Computed values

Within PBE+D3(BJ), AgPAsI [Pmm2] (remark: doubtful: it includes the strain energy of another functional's geometry) is found to have a heat of formation of 0.21 eV/atom.